DFT results

O vacancy decorated with 2 H atoms in the interfacial region of Al₂O₃ on cation-terminated In₀.₅Ga₀.₅As(001), 0.1 Å below interface 1 on the In₀.₅Ga₀.₅As side, top Al₂O₃/cation-terminated In₀.₅Ga₀.₅As(001) interface by DFT-HSE06 (remark: one site in one model; a metastable level; this method missed its lab check) => Et − Ev (+1/0), In₀.₅Ga₀.₅As 0.03 eV
In vacancy near the heterointerface of In₀.₅Ga₀.₅As grown pseudomorphically on InP(001), In₀.₅Ga₀.₅As side of interface 1, depth 5.1 Å, 4 As first neighbours by HISS (remark: one site in one model; one charge is only metastable; the defect moves or rebonds away from this site; not converged with the cell's size; the same calculation in HSE06 missed its lab check) => Et − Ev (+1/0), In₀.₅Ga₀.₅As 1.06 eV